Computed values

We ran DFT-PBEsol on a sheet of Al4GaInSe6 (remark: doubtful: it includes the strain energy of another functional's geometry) and found that its mixing enthalpy ΔH_mix with respect to In5GaSe6 and Al5GaSe6 in the same 2D structure is -6.481 meV per atom. When a sheet of Al2In3GaSe6 is calculated with DFT-PBEsol, the mixing enthalpy ΔH_mix with respect to In5GaSe6 and Al5GaSe6 in the same 2D structure is -6.793 meV per atom.